With PBEsol + harmonic transition-state theory on rescaled r2SCAN geometries and vibrations, we obtain for H$_{i}$ migration in Si1 Ti1 (Pnma) (without tunneling correction, fastest diffusion direction [010]) (remark: not checked against measurements) a log10 diffusivity (m²/s, T = 100 °C) of -15.8, a log10 diffusivity (m²/s, T = 400 °C) of -11.4, a log10 diffusivity (m²/s, T = 800 °C) of -9.4, an effective activation energy of diffusivity, −k$_B$ d(ln D)/d(1/T), at 400 °C of 0.73 eV and a log₁₀ of the diffusivity prefactor in m²/s at 400 °C of -5.9.